DFT results

gallium antimonide-I, substitutional hydrogen on the antimony site (H_Sb), uncharged, H shifted off its lattice site, akin to an interstitial next to a vacancy, 1E20 defects per cm³ by PBEsol (partly with r2SCAN force constants) + T-matrix and Boltzmann transport (remark: the same calculation in r2SCAN missed its lab check; from a small supercell, whose images affect the defect strongly; the host's gap nearly or wholly closes in this functional; rough, as an atom is too loosely held to be harmonic) -> lattice thermal conductivity at 200 K 8.68 W/(m K), lattice thermal conductivity at 400 K 5.83 W/(m K), lattice thermal conductivity at 600 K 4.46 W/(m K)
amorphous InGaZnO₄ generated with a cooling rate of 3 K/ps, O atom (bonded to 2 In and 1 Zn; 1.54 Å from the defect) at interstitial H (charge +1; as a hydroxyl; nearest metals Ga at 2.2 Å, Zn at 2.4 Å, Zn at 2.4 Å, Zn at 2.5 Å and In at 2.7 Å) by HSE06 on r2SCAN geometries (remark: such values missed their lab check; a learned potential made the glass) -> quadrupole coupling C_Q of ¹⁷O 4.27 MHz
vapor-phase conversion of NbBr₅ to Nb((CH₃)₃CNH)Br₄ by protonolysis with (CH₃)₃CNH₂ (byproduct HBr) by PBE0-D3(BJ)//ωB97X-D3(BJ) (remark: the same calculation in ωB97M-V missed its lab check on activation energies) -> activation enthalpy at 298 K (from separated reactants, singlet path) 29.1 kJ/mol
hexagonal gallium nitride, iron-phosphorus pair (Fe_Ga–P_N), charge +1, spin 2, about C3v symmetry, nucleus: Ga with 3 N at 1.92 to 1.93 Å and 1 P at 2.26 Å, 3.71 Å from the atom with the most spin, mean of 3 alike by DD-PBE0 on HSE06 geometries (remark: may be spin-contaminated; the isotropic part lacks core polarization) -> isotropic ⁶⁹Ga hyperfine coupling a 7.57 MHz, axial ⁶⁹Ga hyperfine coupling b (A∥ = a + 2b) 1.46 MHz
tantalum nitride in #189, vacancy-mediated nickel diffusion, substituting for Ta, as a complex with a vacant Ta site by PBEsol on r2SCAN geometries (remark: not checked against measurements; may not be converged with the cell's size) -> solute-vacancy binding energy (positive if they attract) 0.16 eV
gaseous FeH2, name: iron dihydride by PBE0-D3(BJ)//ωB97X-D3(BJ) -> adiabatic electron affinity 0.95 eV
wurtzite aluminum nitride, silicon-yttrium pair (Si_Al–Y_Al), charge +1, atom: N with 1 Si at 1.73 Å, 2 Al at 1.90 to 1.92 Å and 1 Y at 2.20 Å, 1.7 Å from the defect by HSE06 ΔSCF on r2SCAN geometries (remark: such values missed their lab check) -> core-level N 1s binding-energy shift (relative to the perfect crystal) 0.66 eV
germanium telluride in #160, polar rhombohedral structure, in compression along [10-10], other stresses relaxed by DFT (r2SCAN) (remark: past the first instability in r2SCAN) -> strain energy (at 24% compressive strain) 276.2 meV/atom
a-SiO₂ with 1.4 free OH/nm², one impact of a neutral 50 eV Ar atom, incident along the normal, aimed at a point 0.1 Å from the highest Si atom, on a line that passes 1.28 Å from O at the top and 1.96 Å from H 0.1 Å above the top, slab at 0 K, at the moment of the greatest force on the projectile by r2SCAN molecular dynamics (remark: the slab is thin for this impact; one trajectory, not a mean; a learned potential made the glass) -> depth of the projectile (below the host's highest atom, negative above it) -0.27 Å
beta-gallium oxide in #12, substitutional niobium on the gallium site (Nb_Ga), Ga site type: 6 × O at mean 2.00 Å, spin polarization 0 μB at q = +2 and 1 μB at q = +1 by hybrid DFT (HSE06) (remark: such energies were too low in their lab check) -> vertical emission energy if radiative (electron capture at charge +2) 0.06 eV, vertical photoionization energy (electron release from charge +1) 2.21 eV
dissociation of adsorbed NH₂ into NH* and H* on Al-terminated NiAl(100) by rev-vdW-DF2 (remark: not checked against measurements) -> reaction energy (each species adsorbed separately) 0.34 eV
gas-phase ligand exchange Ni(CH2CHCH2)Cp + In(CH3)3 → Ni(CH3)Cp + In(CH2CHCH2)(CH3)2 by ωB97X-D3(BJ) -> Ni-C distance (new bond in the first product) 1.95 Å, Ni-C Mayer bond order (new bond in the first product) 1.05, Hirshfeld charge on the Ni in the first product 0.28 e, In-C distance (new bond in the second product) 2.18 Å, In-C Mayer bond order (new bond in the second product) 1.17, Hirshfeld charge on the In in the second product 0.56 e